DFT results

| compound | symmetry | system | functional | result |
|---|---|---|---|---|
| BeTe | F-43m | (110) surface | r2SCAN | surface energy 0.45 J/m² |
| double perovskite MoNiSr2O6 | I4/m | - | r2SCAN+U | bulk elastic modulus 152 GPa |